[r²SCAN] delafossite AgTaN2: net magnetic moment = 0.00 μB per atom